Simulation summary

At the rVV10 level, the (101) face of Ni2TlSe2 in I4/mmm, No. 139 (11.0 Å film) shows an electronic DOS in a window of about ±0.2 eV centered on the Fermi energy of 0.874 states/eV per atom. According to AM05, La replacing Y in Mg3Y3PdGa2 in P31m, No. 157 (1 in 9) (remark: doubtful: it includes the strain energy of another functional's geometry) has a substitutional energy of 0.33 eV. At the DFT (PBEsol) level, the (110) face of TiTaW2 in F-43m, No. 216 (6.7 Å film) shows a calculated VBM–CBM gap of 0.00 eV. At the DFT (PBEsol) level, Al substituting for Zn in Fr2ZnSe2 in Ibam (1 in 6) shows a substitutional energy of 0.64 eV.